Within r2SCAN+rVV10, the initially clean SrO-terminated tetragonal SrTiO3(001) slab with 0.8 HCl per square nanometre adsorbed (surface unit cell of 1.21 nm²) (remark: from a provisional projection) is found to have an initial mean ICOHP of intact Sr–O backbonds, surface Sr later bonded to 1 added Cl of -0.63 eV and an average Sr-O back-bond ICOHP after surface modification (unbroken bonds, surface Sr with 1 added Cl) of -0.58 eV.